Computed values

crystal & system & method & remark & result \\
\hline
bare Al(111) & Ru atom (in C5H5Ru; bonded to 5 C, and to 4 Al of the surface) of the adsorbed product of the step RuCp2 → Ru(C5H5)* + C5H5*, coverage 0.91 per nm² & r2SCAN on r2SCAN+rVV10 geometries & the product may have lower forms & ground-state q$_{Bader}$(Ru) -1.98 e; Bader charge of Ru with the core hole (hole charge included) -1.91 e; Bader electrons gained by the adsorbate upon core-hole creation (overestimates the charge transfer) 0.84 \\
interstitial Ru in amorphous SiBCN containing 8% H & for q = +1, averaged over cells with only the lowest-energy site of each counted & r2SCAN & the glass is a bond-switching model; the guest binds to a flaw of the glass in some cells; charge or spin leaves the guest in some cells & q$_{Bader}$(Ru) 0.30 e \\